Calculated properties

PBEsol gives V2In (space group #139) ((001) in-plane biaxial strain of -3%, no out-of-plane cell relaxation) (remark: without LO-TO splitting) a highest zone-center phonon frequency of 313 cm-1.
PBEsol predicts that LaLu3N2Se2F2 (space group Cm) (+1% biaxial strain in the (010) plane, other dimensions held) (remark: without LO-TO splitting) has a highest zone-center phonon frequency of 585 cm-1.
PET-OMAD-S (machine-learned potential) predicts that stannite-type Cu2HgGeS4 (+1% equibiaxial strain in (110)) (remark: without LO-TO splitting) has a highest zone-center phonon frequency of 357 cm-1.
PBEsol gives Y2O2Te (space group I4/mmm) (-0.8% biaxial strain in the (110) plane) (remark: without LO-TO splitting) a highest zone-center phonon frequency of 530 cm-1.
r2SCAN predicts that CdZn2S2Se (space group Imm2) (remark: without LO-TO splitting) has a highest zone-center phonon frequency of 313 cm-1.
PET-OMAD-S (machine-learned potential) gives In3AlAs4 (space group #156) (+1.5% equibiaxial strain in (0001)) (remark: without LO-TO splitting) a highest zone-center phonon frequency of 334 cm-1.
PBEsol gives AlP (space group P42/mnm) (remark: without LO-TO splitting) a highest zone-center phonon frequency of 460 cm-1.
r2SCAN gives Zn2STe (space group #160) (remark: without LO-TO splitting) a highest zone-center phonon frequency of 326 cm-1.
PBEsol predicts that Cu2ZnGeS3Te (space group #8) (+3% shear deformation between [001] and [010]) (remark: without LO-TO splitting) has a highest zone-center phonon frequency of 348 cm-1.
PET-OMat-S (machine-learned potential) gives Nb3VSn2 (space group #38) (remark: without LO-TO splitting) a highest zone-center phonon frequency of 221 cm-1.
r2SCAN gives K2CaH3F (space group Immm) (-1% biaxial strain in the (001) plane) (remark: without LO-TO splitting) a highest zone-center phonon frequency of 1334 cm-1.
r2SCAN predicts that Ag2SnGeTe4 (space group #42) (remark: without LO-TO splitting) has a highest zone-center phonon frequency of 218 cm-1.